Simulation summary

Within r2SCAN+rVV10, AlIn₂LaSe₆ (C2/c) is found to have a calculated E_gap of 1.7 eV.

Ca₈Sb₄H₂O (I4/mmm) was studied in hybrid DFT (HSE06), where its calculated E_gap equals 1.4 eV.

Within hybrid DFT (HSE06), PuCuAgS₃ (P1̄) is found to have a calculated E_gap of 0.0 eV.

C16H15N3O6 (P1) was studied in hybrid DFT (HSE06), where its calculated E_gap equals 2.6 eV.